{"formula": "FeIr₂Zn", "sg": "P4/mmm", "case": "nickel at the iridium position (Ni_Ir), 1-in-16 replacement", "xc": "PBEsol+DMFT", "max. long-lived d moment (PM state) [μ_B]": 1.377, "largest unscreened (instantaneous) d-shell local moment [μ_B]": 2.181}
{"formula": "Co₃Si", "sg": "Fm3̄m", "case": "neutral antisite silicon on the cobalt sublattice (Si_Co) (next to 8 Co), cell size N_atoms = 32", "xc": "PBEsol+DMFT", "max. long-lived d moment (PM state) [μ_B]": 1.578, "largest unscreened (instantaneous) d-shell local moment [μ_B]": 1.830}
{"formula": "VS", "sg": "Pnma", "case": "(110) surface, 5.5 Å film", "xc": "PBEsol+DMFT", "max. long-lived d moment (PM state) [μ_B]": 2.254, "largest unscreened (instantaneous) d-shell local moment [μ_B]": 2.736}
{"formula": "BaMoSbO₆", "sg": "P312", "case": "neutral native antimony interstitial (Sbᵢ), cell size N_atoms = 27", "xc": "PBEsol+DMFT", "max. long-lived d moment (PM state) [μ_B]": 0.925, "largest unscreened (instantaneous) d-shell local moment [μ_B]": 1.802}